Task: estimate the PBEsol+D3(BJ) result for a neutral As monovacancy (V_{As}) (site 3 of 5) in Ga₆PAs₅ in P3m1 (36-atom host supercell, chemical potentials taken from the elemental phases).
Answer: E_form 2.98 eV